DFT results

Crystal & Space group & Method & Transverse speed of sound in a polycrystal [km/s] & Elastic Debye temperature [K] \\
\hline
Ag2MnZrSe4 & Fmm2 & DFT-HSE06 & 1.395 & 155.8 \\
Li$_2$Rb$_2$SiO$_4$ & #12 & DFT-PBEsol & 2.903 & 425.9 \\